Computed values

When the Sr-Pd-Au compound Sr2Pd2Au (space group Immm) is calculated with r2SCAN meta-GGA, the reflectance at a wavelength of 450 nm is 41 %, the reflectance at a wavelength of 550 nm is 45 %, the reflectance at a wavelength of 633 nm is 49 % and the reflectance at a wavelength of 650 nm is 49 %.
We ran r2SCAN meta-GGA on the Ca-Pd-Tl-Pb compound Ca3Pd3TlPb2 (space group Amm2) and found that its reflectance at a wavelength of 450 nm is 51 %, its reflectance at a wavelength of 550 nm is 59 %, its reflectance at a wavelength of 633 nm is 63 % and its reflectance at a wavelength of 650 nm is 63 %.
When the Ca-Mg compound Ca3Mg (space group Pm-3m) is calculated with r2SCAN meta-GGA, the reflectance at a wavelength of 450 nm is 61 %, the reflectance at a wavelength of 550 nm is 78 %, the reflectance at a wavelength of 633 nm is 79 % and the reflectance at a wavelength of 650 nm is 78 %.
We ran r2SCAN meta-GGA on W2RhPt (space group Cmmm) and found that its reflectance at a wavelength of 450 nm is 61 %, its reflectance at a wavelength of 550 nm is 61 %, its reflectance at a wavelength of 633 nm is 61 % and its reflectance at a wavelength of 650 nm is 62 %.
We ran r2SCAN meta-GGA on Mg3Pt2AuGa3 (space group P-62m) and found that its reflectance at a wavelength of 450 nm is 67 %, its reflectance at a wavelength of 550 nm is 77 %, its reflectance at a wavelength of 633 nm is 75 % and its reflectance at a wavelength of 650 nm is 75 %.
When Li3SmBi2 (space group P-3m1) is calculated with r2SCAN meta-GGA, the reflectance at a wavelength of 450 nm is 44 %, the reflectance at a wavelength of 550 nm is 40 %, the reflectance at a wavelength of 633 nm is 45 % and the reflectance at a wavelength of 650 nm is 46 %.
When the Dy-Rh-Sn compound DyRhSn (space group P-62m) is calculated with r2SCAN meta-GGA, the reflectance at a wavelength of 450 nm is 48 %, the reflectance at a wavelength of 550 nm is 48 %, the reflectance at a wavelength of 633 nm is 46 % and the reflectance at a wavelength of 650 nm is 45 %.
We ran r2SCAN meta-GGA on the Gd-Ni compound Gd3Ni2 (space group C2/m) and found that its reflectance at a wavelength of 450 nm is 52 %, its reflectance at a wavelength of 550 nm is 52 %, its reflectance at a wavelength of 633 nm is 55 % and its reflectance at a wavelength of 650 nm is 56 %.
We ran r2SCAN meta-GGA on the Y-Ag-Au compound Y2AgAu3 (space group P4mm) and found that its reflectance at a wavelength of 450 nm is 48 %, its reflectance at a wavelength of 550 nm is 48 %, its reflectance at a wavelength of 633 nm is 57 % and its reflectance at a wavelength of 650 nm is 58 %.
We ran r2SCAN meta-GGA on Nb4RhPt3 (space group P4/mmm) and found that its reflectance at a wavelength of 450 nm is 57 %, its reflectance at a wavelength of 550 nm is 64 %, its reflectance at a wavelength of 633 nm is 64 % and its reflectance at a wavelength of 650 nm is 64 %.
When the Mg-Pd-Al compound MgPdAl (space group Pnma) is calculated with r2SCAN meta-GGA, the reflectance at a wavelength of 450 nm is 46 %, the reflectance at a wavelength of 550 nm is 69 %, the reflectance at a wavelength of 633 nm is 73 % and the reflectance at a wavelength of 650 nm is 73 %.
We ran r2SCAN meta-GGA on the Hf-Nb-Au compound Hf2NbAu (space group P4/mmm) and found that its reflectance at a wavelength of 450 nm is 48 %, its reflectance at a wavelength of 550 nm is 52 %, its reflectance at a wavelength of 633 nm is 56 % and its reflectance at a wavelength of 650 nm is 56 %.
When the Mg-Pd-Ga compound Mg3PdGa (space group Pm) is calculated with r2SCAN meta-GGA, the reflectance at a wavelength of 450 nm is 72 %, the reflectance at a wavelength of 550 nm is 73 %, the reflectance at a wavelength of 633 nm is 73 % and the reflectance at a wavelength of 650 nm is 72 %.
We ran r2SCAN+rVV10 on Au3SbTe (space group R3m) and found that its reflectance at a wavelength of 450 nm is 42 %, its reflectance at a wavelength of 550 nm is 47 %, its reflectance at a wavelength of 633 nm is 46 % and its reflectance at a wavelength of 650 nm is 45 %.
When the Rh-Pd-Zn compound RhPdZn4 (space group C2/m) is calculated with r2SCAN meta-GGA, the reflectance at a wavelength of 450 nm is 51 %, the reflectance at a wavelength of 550 nm is 55 %, the reflectance at a wavelength of 633 nm is 60 % and the reflectance at a wavelength of 650 nm is 61 %.
When the Pd-Pt-In compound Pd2Pt6In (space group P4_2/mnm) is calculated with r2SCAN meta-GGA, the reflectance at a wavelength of 450 nm is 64 %, the reflectance at a wavelength of 550 nm is 68 %, the reflectance at a wavelength of 633 nm is 72 % and the reflectance at a wavelength of 650 nm is 72 %.
We ran r2SCAN meta-GGA on GeP2Sc6Se3 (space group C2/m) and found that its reflectance at a wavelength of 450 nm is 32 %, its reflectance at a wavelength of 550 nm is 35 %, its reflectance at a wavelength of 633 nm is 36 % and its reflectance at a wavelength of 650 nm is 37 %.
When Y2InSe (yttrium indium selenide) (space group Cmcm) is calculated with r2SCAN+rVV10, the reflectance at a wavelength of 450 nm is 31 %, the reflectance at a wavelength of 550 nm is 39 %, the reflectance at a wavelength of 633 nm is 43 % and the reflectance at a wavelength of 650 nm is 43 %.
When the Sr-Rh-Ga compound SrRhGa2 (space group Cmcm) is calculated with r2SCAN meta-GGA, the reflectance at a wavelength of 450 nm is 39 %, the reflectance at a wavelength of 550 nm is 53 %, the reflectance at a wavelength of 633 nm is 67 % and the reflectance at a wavelength of 650 nm is 67 %.
When Ca3Pd4Sn2P2 (calcium palladium tin phosphide) (space group P-3m1) is calculated with r2SCAN meta-GGA, the reflectance at a wavelength of 450 nm is 53 %, the reflectance at a wavelength of 550 nm is 49 %, the reflectance at a wavelength of 633 nm is 43 % and the reflectance at a wavelength of 650 nm is 40 %.
When the Y-Ir-Pd compound Y3IrPd2 (space group Cmmm) is calculated with r2SCAN meta-GGA, the reflectance at a wavelength of 450 nm is 38 %, the reflectance at a wavelength of 550 nm is 45 %, the reflectance at a wavelength of 633 nm is 57 % and the reflectance at a wavelength of 650 nm is 59 %.
When the Ta-Ru-Rh compound Ta6RuRh5 (space group Immm) is calculated with r2SCAN meta-GGA, the reflectance at a wavelength of 450 nm is 57 %, the reflectance at a wavelength of 550 nm is 57 %, the reflectance at a wavelength of 633 nm is 51 % and the reflectance at a wavelength of 650 nm is 50 %.
When the Mg-Cu-Ga compound Mg2Cu3Ga4 (space group Fmmm) is calculated with r2SCAN meta-GGA, the reflectance at a wavelength of 450 nm is 75 %, the reflectance at a wavelength of 550 nm is 74 %, the reflectance at a wavelength of 633 nm is 75 % and the reflectance at a wavelength of 650 nm is 75 %.
When the Sc-Pt-Zn compound ScPt2Zn2 (space group P2_1/m) is calculated with r2SCAN meta-GGA, the reflectance at a wavelength of 450 nm is 46 %, the reflectance at a wavelength of 550 nm is 52 %, the reflectance at a wavelength of 633 nm is 55 % and the reflectance at a wavelength of 650 nm is 56 %.